DFT results

formula; symmetry; case; theory; remark; result
La5KS8; No. 82; -; optB88-vdW; -; calculated E_g (direct) 1.957 eV
PtNO2F6; No. 65; under 2 GPa pressure; r2SCAN+D3(BJ); -; magnetic moment per atom 0.10 Bohr magnetons per atom
C6H8Br4Hg2N2; No. 2; -; DD-RSH-CAM; -; calculated E_g 5.45 eV
C14H12Ag2F6N4S4; P-1; -; optPBE-vdW; -; calculated E_g (direct) 1.519 eV
VCrMnGe; No. 216; -; DFT-PBEsol; doubtful; volume per atom 12.0 Å³ per atom
MnPt7Si2; I4/mmm; -; WC; -; magnetic moment per atom 0.42 Bohr magnetons per atom
AgHg5Cu; I4mm; -; AM05; -; average DOS within approximately ±0.2 eV of the Fermi level 0.311 states/eV per atom
GdAgOSe; P4/nmm; -; HLE17; -; magnetic moment per atom 1.75 Bohr magnetons per atom
Zn2SnGeO6; R3; -; rigid-ion Morse (force field); -; volume per atom 10.2 Å³ per atom
In3Ga4AlAs8; No. 6; -; PET-OMAD-S (machine-learned potential); -; volume per atom 24.8 Å³ per atom
Ca3TaTi2O9; P-3m1; -; MACE-MPA-0 (machine-learned potential); -; lowest optical phonon frequency at Γ (imaginary shown as negative) -143.6 cm^-1
Au2Pb; No. 225; -; DFT-r2SCAN; doubtful: the cell is unstable against strain in DFT; "stiffness matrix element C11 43.15 GPa; stiffness matrix element C12 67.19 GPa; stiffness matrix element C44 -27.50 GPa"